Simulation summary

1. defect chalcopyrite ZnIn2Te4: r2SCAN+rVV10 maximum directional lattice thermal conductivity at 300 K from the Boltzmann transport equation with r2SCAN 3.60 W/m·K
2. ScAsS (Pnma, No. 62), temperature: 300: r²SCAN maximum directional lattice thermal conductivity at 300 K from the Boltzmann transport equation with r2SCAN 7.71 W/m·K, Tr(κL)/3 of the isotopically pure material at 300 K (BTE, r2SCAN functional) 4.61 W/m·K, four-phonon contribution to the total scattering rate of heat-carrying phonons at 300 K (BTE, r2SCAN) 5.7 %, phonon MFP at 50% of cumulative κL at 300 K from the Boltzmann transport equation with r2SCAN 11.0 nm, κL along a at 300 K (BTE, r2SCAN) 4.09 W/m·K, κL along b at 300 K (r2SCAN, phonon BTE) 7.71 W/m·K
3. Ra5Ta4O15 (P-3m1, No. 164): r²SCAN maximum directional lattice thermal conductivity at 300 K from the Boltzmann transport equation with r2SCAN 3.08 W/m·K
4. MgTe (F-43m): r²SCAN maximum directional lattice thermal conductivity at 300 K from the Boltzmann transport equation with r2SCAN 18.13 W/m·K, lattice thermal conductivity enhancement on isotopic purification at 300 K (r2SCAN) 6.1 %
5. BaIn2Te2S2 (Cccm, No. 66): r²SCAN maximum directional lattice thermal conductivity at 300 K from the Boltzmann transport equation with r2SCAN 1.84 W/m·K
6. Ca2HoTaO6 (P21/c, No. 14): r²SCAN maximum directional lattice thermal conductivity at 300 K from the Boltzmann transport equation with r2SCAN 3.40 W/m·K
7. ordered MgGeAs0.5P1.5 (C2, No. 5), temperature: 300: r²SCAN maximum directional lattice thermal conductivity at 300 K from the Boltzmann transport equation with r2SCAN 18.58 W/m·K, Tr(κL)/3 of the isotopically pure material at 300 K (BTE, r2SCAN functional) 17.97 W/m·K, proportion of the scattering of heat-conducting phonons due to four-phonon processes at 300 K with the r²SCAN meta-GGA 6.3 %, phonon MFP at 50% of cumulative κL at 300 K from the Boltzmann transport equation with r2SCAN 183.6 nm, κL along a at 300 K (BTE, r2SCAN) 18.15 W/m·K, κL along b at 300 K (r2SCAN, phonon BTE) 15.97 W/m·K
8. wurtz-kesterite Li2ZnGeSe4: r²SCAN maximum directional lattice thermal conductivity at 300 K from the Boltzmann transport equation with r2SCAN 4.70 W/m·K
9. Na3Si3N5 (P-1, No. 2): r²SCAN maximum directional lattice thermal conductivity at 300 K from the Boltzmann transport equation with r2SCAN 9.03 W/m·K
10. Sr2ScSbO6 (P21/c, No. 14): r²SCAN maximum directional lattice thermal conductivity at 300 K from the Boltzmann transport equation with r2SCAN 3.79 W/m·K
11. CuPt-ordered Ga2AsP (R3m): r²SCAN maximum directional lattice thermal conductivity at 300 K from the Boltzmann transport equation with r2SCAN 43.32 W/m·K, lattice thermal conductivity enhancement on isotopic purification at 300 K (r2SCAN) 2.9 %
12. Mg2ZnS3 (Cmc21, No. 36), temperature: 300, grain: 20: r²SCAN maximum directional lattice thermal conductivity at 300 K from the Boltzmann transport equation with r2SCAN 16.20 W/m·K, Tr(κL)/3 of the isotopically pure material at 300 K (BTE, r2SCAN functional) 15.07 W/m·K, four-phonon contribution to the total scattering rate of heat-carrying phonons at 300 K (BTE, r2SCAN) 9.5 %, phonon MFP at 50% of cumulative κL at 300 K from the Boltzmann transport equation with r2SCAN 106.8 nm, κL along a at 300 K (BTE, r2SCAN) 13.18 W/m·K, κL along b at 300 K (r2SCAN, phonon BTE) 14.02 W/m·K
13. wurtz-stannite AgCd2GaS4: r²SCAN maximum directional lattice thermal conductivity at 300 K from the Boltzmann transport equation with r2SCAN 2.11 W/m·K
14. LuInO3 (Ibca, No. 73), temperature: 300: r²SCAN maximum directional lattice thermal conductivity at 300 K from the Boltzmann transport equation with r2SCAN 11.00 W/m·K, Tr(κL)/3 of the isotopically pure material at 300 K (BTE, r2SCAN functional) 10.39 W/m·K, four-phonon contribution to the total scattering rate of heat-carrying phonons at 300 K (BTE, r2SCAN) 2.8 %, phonon MFP at 50% of cumulative κL at 300 K from the Boltzmann transport equation with r2SCAN 115.0 nm, κL along a at 300 K (BTE, r2SCAN) 11.00 W/m·K, κL along b at 300 K (r2SCAN, phonon BTE) 10.42 W/m·K
15. B3 BeS: r²SCAN maximum directional lattice thermal conductivity at 300 K from the Boltzmann transport equation with r2SCAN 150.09 W/m·K, lattice thermal conductivity enhancement on isotopic purification at 300 K (r2SCAN) 8.4 %
16. LiGaGeO4 (Imma, No. 74): r²SCAN maximum directional lattice thermal conductivity at 300 K from the Boltzmann transport equation with r2SCAN 21.22 W/m·K